DFT results

We ran TPSS on PbSi4C5 in Cm (remark: doubtful: it includes the strain energy of another functional's geometry) and found that its ΔEf is 0.08 eV per atom.
When U2Cu2In in P4/mbm is calculated with DFT (PBEsol) (remark: not the ground state), the elastic stiffness constant C44 is 53.85 GPa.
We ran SevenNet-0 (machine-learned potential) on AlGaBAs₃ in No. 8 and found that its lowest optical-branch frequency at the BZ center (negative for an imaginary mode) is 81.74 cm^-1.
We ran DFT (LDA) on Sn₄HgPt₃Ba₂ in No. 115 and found that its ΔEf is -0.79 eV per atom.